Calculations on SnGeO2 (P4/nmm) (ε_biax = -1.5% in the (001) plane) with rev-vdW-DF2 yield a computed E_g (direct) of 2.047 eV. Calculations on Ti4HfS5Se5 (P3m1) with DFT-LDA (remark: doubtful: it includes the strain energy of another functional's geometry) yield a heat of formation of -1.33 eV per atom. With DFT (PBEsol), we obtain for CuCoAl2 (P4/mmm) (+1.6% axial strain in the [110] direction) a N(E) within ~0.2 eV of E_F of 0.515 states/eV per atom, an average band velocity magnitude at E_F of 4.291 10⁵ m/s, an E_strained − E_unstrained of 1.843 meV/atom and a uniaxial stress (tension positive) of 2.987 GPa. As measured, HfB2 (P6/mmm) has a band gap of 0 eV (a metal, no gap). Calculations on hexagonal hafnium diboride with AM05 yield a computed energy gap of 0.00 eV. Calculations on Au2KCs (P4/mmm) (with the lattice vectors of CsRbAu2) with DFT (PBE) yield a computed energy gap of 0.54 eV. Calculations on Hf2TiVN4 (P4mm) (at 8 GPa) with r2SCAN meta-GGA yield a volume of 10.2 Å3/atom. With MACE-MPA-0 (machine-learned potential), we obtain for PdCoFe (P3m1) (-2% axial strain in the [0001] direction) an E_strained − E_unstrained of 4.340 meV/atom and a uniaxial stress (tension positive) of -5.342 GPa. With DFT (PBE), we obtain for V2SrC2 (P4mm) (opposite spins on successive (100) layers) a volume of 16.9 Å3/atom. Calculations on AlGaN2 (P3m1) (+1% axial strain in the [11-20] direction) with GW (G₀W₀@PBEsol) yield a computed E_g (direct) of 4.246 eV. Calculations on an atomically thin sheet of Ti3ZrTe4P2 (strained +3% along both in-plane axes) with DFT (PBE) yield a WF of 5.09 eV. With DFT (PBEsol), we obtain for NiCo2As2Cl2 (Cm) a computed energy gap of 0.00 eV. With DFT (PBE), we obtain for InGa2BP4 (P3m1) (P3m1 order with 10% unlike pairs) a heat of formation of -0.11 eV per atom.